Simulation summary

Q: What does r2SCAN meta-GGA give for tetragonal ScTiAs (P4/nmm)?
A: The average net Bader charge per Sc atom is 1.44 e, the average net Bader charge per Ti atom is 0.64 e and the average net Bader charge per As atom is -2.08 e.